Q: What does r²SCAN give for CaCoIrP2 (I-4m2)?
A: The K0 is 118 GPa.

Task: estimate the r²SCAN result for CrFeIr2 (P4/mmm).
Answer: 400–700 nm absorption cross section per volume of a sphere in water in the small-particle limit 7.4 μm²/μm³ and 700–1350 nm absorption cross section per volume of a sphere in water in the small-particle limit 2.4 μm²/μm³

Task: estimate the r²SCAN result for Co2NiRh5 (I4/mmm).
Answer: calculated bandgap 0.00 eV

Task: estimate the r²SCAN result for Zr6Ni16Ga7 (Fm-3m).
Answer: free-carrier plasma energy without interband screening 2.50 eV, position of the lowest plasmon resonance 16.19 eV, plasmonic FOM (−Re ε/Im ε) at 633 nm 0.25, solar energy absorption of an opaque layer 38 %, daylight transmission at 10 nm thickness 22 % and avg. Im ε_inter for λ from 800 to 2500 nm 48

Task: estimate the r²SCAN result for Sr2Ag4InAl3 (P-4m2).
Answer: free-carrier plasma energy without interband screening 5.29 eV, smallest eigenvalue of the unscreened plasma frequency tensor 4.03 eV, position of the lowest plasmon resonance 9.71 eV, plasmonic FOM (−Re ε/Im ε) at 633 nm 1.1, solar energy absorption of an opaque layer 27 % and daylight transmission at 10 nm thickness 36 %

Task: estimate the r²SCAN result for Sc3RhO (Cmcm).
Answer: elastic tensor component C11 170 GPa, elastic tensor component C12 104 GPa, elastic tensor component C13 81.5 GPa, elastic tensor component C22 182 GPa, elastic tensor component C23 112 GPa and elastic tensor component C33 186 GPa

Q: What does r²SCAN give for IrAg2Ga8 (C2/m)?
A: The spectral position of the reflectivity minimum is 690 nm and the reflectance at the dip minimum is 63 %.

Q: What does r²SCAN give for CaZn(AsO4)F (C2/c)?
A: The energy above hull (E_hull) is 11 meV atom⁻¹, the cohesive energy is 4.63 eV atom⁻¹ and the density is 4.44 g cm⁻³.

Task: estimate the r²SCAN+rVV10 result for RbYCuSe3 (P21/m).
Answer: heat of formation -1.37 eV atom⁻¹

Task: estimate the r²SCAN result for cubic Laves phase YCo2 (Fd-3m).
Answer: 400–700 nm absorption cross section per volume of a sphere in water in the small-particle limit 14 μm²/μm³ and 700–1350 nm absorption cross section per volume of a sphere in water in the small-particle limit 3.9 μm²/μm³

Q: What does r²SCAN give for Mo3Mn (Pm-3n)?
A: The Mo 4d projected DOS at the Fermi level (states/eV per Mo atom) is 0.83 and the Mn 3d projected DOS at the Fermi level (states/eV per Mn atom) is 0.86.

Task: estimate the r²SCAN result for LaB2O4Cl (P-1).
Answer: elastic tensor component C45 2.7 GPa, elastic tensor component C46 1.7 GPa and elastic tensor component C56 -7.4 GPa

Q: What does r²SCAN give for Zr3In (I4/mmm)?
A: The Drude plasma energy ħΩ_p is 3.69 eV, the root-mean-square Fermi velocity is 3.69 ×10⁵ m/s, the interconnect figure of merit ρλ is 14.6 ×10⁻¹⁶ Ω m², the minimum plasma energy ħω_p is 2.29 eV, the largest intraband plasma frequency is 4.21 eV and the product of resistivity and electron mean free path along the most favourable axis is 11.4 ×10⁻¹⁶ Ω m².

Task: estimate the r²SCAN+rVV10 result for CePmO2I2 (P4mm).
Answer: valence-band hole effective mass within the ab plane 20 m0

Q: What does r²SCAN give for CoNi3Cu (R3m)?
A: The log-log slope of magnetic moment versus volume is 0.79 and the bulk modulus is 209 GPa.

Task: estimate the r²SCAN+U result for Na2CaVCl6 (R3).
Answer: valence band effective density of states Nv at 300 K 1.2e+21 per cm³, splitting between the top valence band and the next same-spin band 0.00 eV and separation of the valence-band edges of the two spin channels 2.26 eV

Q: What does r²SCAN shifted to the HSE06 gap give for K2CeSi6O15 (C2/c)?
A: The refractive index at 589 nm in a direction 17° from the a axis is 1.61, the refractive index n for 589 nm light polarised at 59° to the c axis is 1.62 and the refractive index nb at 589 nm is 1.64.

Q: What does HSE06 give for Ba3SrCa2Te6 (C2/m)?
A: The calculated smallest direct gap is 2.39 eV, the calculated E_gap with SO coupling is 1.93 eV and the calculated Eg^dir (with SOC) is 2.12 eV.

Task: estimate the r²SCAN result for ScMgZr (P4/nmm).
Answer: average volume of scandium atoms by Bader partitioning 17.2 Å3, average volume of magnesium atoms by Bader partitioning 16.4 Å3 and average volume of zirconium atoms by Bader partitioning 36.6 Å3

Q: What does r²SCAN give for Ca6PdAg5 (Cmmm)?
A: The K0 is 42 GPa.

Task: estimate the r²SCAN result for Bi6O8S (R-3).
Answer: per-atom electron population of the occupied Bi(6s) states 1.7, occupied Bi 6s band center relative to the valence band maximum -8.61 eV, per-atom electron population of the occupied Bi(6p) states 1.5, occupied Bi 6p band center relative to the valence band maximum -3.47 eV, per-atom electron population of the occupied O(2p) states 5.0 and occupied O 2p band center relative to the valence band maximum -2.66 eV

Q: What does r²SCAN shifted to the HSE06 gap give for SrTiV2O8 (C2/c)?
A: The direct-transition absorption onset at α = 1 × 10⁴ cm⁻¹ is 4.05 eV, the calculated absorption threshold measured from the band-gap energy is 0.11 eV, the direct-transition absorption onset at α = 10 × 10⁴ cm⁻¹ is 4.54 eV, the direct absorption coefficient at 589 nm is 0.00 per μm and the ideal solar cell efficiency for a 0.5 μm thick absorber with direct absorption only is 0.0 %.

Q: What does r²SCAN give for Co5Ni (Cmmm)?
A: The colour parameter L* is 82, the CIE a* is 3, the CIE b* is 3 and the chroma C* is 4.

Q: What does r²SCAN+rVV10 give for Mn2VSe6 (C2/m)?
A: The magnetic moment on the manganese atom is 3.24 μB and the magnetic moment on the vanadium atom is 1.50 μB.

Task: estimate the r²SCAN result for La4IrIn (C2/c).
Answer: electric field gradient Vzz at In 7.23 ×10²¹ V/m², electric field gradient asymmetry η at the indium nucleus 0.98, magnitude of CQ(In) 135 MHz and highest In NQR frequency 20.6 MHz

Q: What does r²SCAN shifted to the HSE06 gap give for Li4Sr3As2P2 (Immm)?
A: The calculated absorption threshold measured from the band-gap energy is 1.14 eV, the direct-transition absorption onset at α = 10 × 10⁴ cm⁻¹ is 3.02 eV, the direct absorption coefficient at 589 nm is 4.8 per μm and the ideal solar cell efficiency for a 0.5 μm thick absorber with direct absorption only is 8.9 %.

Q: What does r²SCAN give for La2Ir2Sn (C2/c)?
A: The heat of formation is -0.86 eV atom⁻¹.

Q: What does r²SCAN+SOC give for LaAgNb2O7 (I-4m2)?
A: The spin splitting of the valence band is 22 meV, the valence-band spin-splitting constant is 0.17 eV Å and the conduction band spin-splitting energy is 0.00 meV.

Task: estimate the r²SCAN result for Ag3Cr3TiS8 (Cm).
Answer: elastic tensor component C11 119 GPa, elastic tensor component C12 37.5 GPa, elastic tensor component C13 38.1 GPa, elastic tensor component C22 124 GPa, elastic tensor component C23 43.3 GPa and elastic tensor component C33 129 GPa

Task: estimate the r²SCAN result for Au4Zn3Al (I4/mmm).
Answer: per-atom electron population of the occupied Au(5d) states 9.7, centre of gravity of the occupied Au 5d states with respect to the Fermi energy -5.45 eV, per-atom electron population of the occupied Zn(3d) states 10, centre of gravity of the occupied Zn 3d states with respect to the Fermi energy -8.07 eV, per-atom electron population of the occupied Al(3p) states 2.9 and centre of gravity of the occupied Al 3p states with respect to the Fermi energy -4.63 eV

Q: What does r²SCAN give for ZrCrB4 (Cmmm)?
A: The Drude plasma energy ħΩ_p is 3.04 eV, the root-mean-square Fermi velocity is 3.85 ×10⁵ m/s, the interconnect figure of merit ρλ is 22.0 ×10⁻¹⁶ Ω m², the minimum plasma energy ħω_p is 2.54 eV, the largest intraband plasma frequency is 3.37 eV and the product of resistivity and electron mean free path along the most favourable axis is 19.4 ×10⁻¹⁶ Ω m².

Q: What does r²SCAN give for AlB2-type TiB2 (P6/mmm)?
A: The free-carrier plasma energy without interband screening is 3.73 eV, the smallest eigenvalue of the unscreened plasma frequency tensor is 3.55 eV, the plasmonic FOM (−Re ε/Im ε) at 633 nm is 0.00, the solar energy absorption of an opaque layer is 42 %, the daylight transmission at 10 nm thickness is 21 % and the spectral extent of optical hyperbolicity is 0.00 eV.